Computed values

| formula | case | theory | remark | result |
|---|---|---|---|---|
| 6-layer WS₂ stacked AbA BcB AbA CaC AbA BcB from bottom to top | sites lettered from the bottom, anions in capitals | r²SCAN+rVV10 | not checked against measurements | atom-averaged electrostatic potential of layer 5 minus that of layer 4 (counting from the bottom) -55.1 mV; 2D electron density gained by layer 5 from layer 4 beneath it 1.72 ×10¹² cm⁻²; atom-averaged electrostatic potential of layer 6 minus that of layer 5 (counting from the bottom) -60.6 mV; 2D electron density gained by layer 6 from layer 5 beneath it 1.70 ×10¹² cm⁻² |
| amorphous Ga₂O₃ (a-Ga₂O₃) | Ga atom (neighbours O at 1.89, 1.92, 2.09 and 2.09 Å; nearest metal Ga at 3.05 Å; 1.76 Å from the defect) with the most spin in its sphere at an O vacancy with one H 2.5 Å away (charge 0; as H on metal; the missing O was bonded to 3 Ga; the metals nearest to the vacant site are Ga at 1.8 Å, Ga at 1.8 Å, Ga at 2.5 Å, Ga at 3.1 Å and Ga at 3.4 Å) | LAK on r²SCAN geometries | not checked against measurements; a learned potential made the glass; the isotropic part lacks core polarization; this form is never the stable one in HSE06 | ⁶⁹Ga isotropic hyperfine coupling constant 2729 MHz; smallest-magnitude principal value of the ⁶⁹Ga hyperfine tensor 2663 MHz; gallium-69 principal hyperfine parameter A of intermediate magnitude 2668 MHz; principal ⁶⁹Ga HFCC (largest in magnitude) 2855 MHz |